Calculated properties

DFT-HSE06 run on YKSe2 (R-3m) finished: calculated band gap = 2.77 eV
SCAN+rVV10 run on SnRb2ClBr5 (I4mm) finished: calculated band gap = 1.64 eV
DFT-HSE06 run on HgTa3N (Cmcm), lattice parameters set to Ta3ZnN values finished: calculated band gap = 0.00 eV
HISS run on C10H3Br2Cl2IN2 (P1) finished: calculated band gap = 4.49 eV
AK13 run on InGa2Al3As6 (P3m1), +1.6% uniaxial strain along [11-20] finished: calculated band gap = 1.32 eV
B1WC run on CuAu2AsO4 (P1) finished: calculated band gap = 1.09 eV
WC run on ordered PbHf0.5Ti0.5O3 (P4/mmm) finished: calculated band gap = 1.62 eV
TPSS run on Rb2PdNiH6 (P-3m1) finished: calculated band gap = 0.15 eV
DFT-PBEsol run on Bi3In3Pd (I4mm) finished: calculated band gap = 0.00 eV
DFT-PBEsol run on Mn2Fe3Ga4 (P-3m1), at 12 GPa finished: calculated band gap = 0.00 eV
vdW-DF-cx run on Cu2ZnSiS4 (Pc), -1.5% uniaxial strain along [100], other dimensions held finished: calculated band gap = 2.09 eV [experiment: unstrained Cu2ZnSiS4 (β): optical gap 3.2 eV (powder, approximate, absorption edge of α/β mixture, diffuse reflectance)]
HSE06+D3(BJ) run on C4H4Br2HgN2 (C2/c) finished: calculated band gap = 3.11 eV
DD-r2SCANH run on BiAt3 (R-3) finished: calculated band gap = 2.55 eV
HSE12 run on MgTiAg4 (Cmmm), -0.75% uniaxial strain along [100] finished: calculated band gap = 0.00 eV
DFT-PBEsol run on InAs4Al2N7 (R3m), on the lattice of InGa4Al2N7 finished: calculated band gap = 0.00 eV
DFT-HSE06 run on Pb3Ge3S2Se4 (P-3m1) finished: calculated band gap = 0.43 eV
WC run on ordered Be3Cd0.5Hg0.5Se4 (F-43m), lattice parameters set to Be6CdHgS8 values finished: calculated band gap = 2.03 eV
DFT-PBEsol run on SrCu2O2 (I41/amd), +2% biaxial strain in the (001) plane finished: calculated band gap = 1.77 eV [experiment: SrCu2O2 (I41/amd): band gap 3.2 eV (p-type)]
HSE12 run on SrCaP4 (C2) finished: calculated band gap = 0.00 eV
evGW0@r2SCAN run on ordered SnSe0.5Te0.5, isolated sheet finished: calculated band gap = 1.71 eV
DFT-HSE06 run on Li2CdGeSe2Te2 (Fmm2) finished: calculated band gap = 1.45 eV
DFT-r2SCAN run on HgAgKS2 (P-1) finished: calculated band gap = 0.68 eV
DFT-HSE06 run on TiWAl10 (P312), +1.5% biaxial strain in the (0001) plane, other dimensions held finished: calculated band gap = 0.00 eV
DFT-HSE06 run on VTaGe (Imma), -2.4% axial strain in the [100] direction finished: calculated band gap = 0.00 eV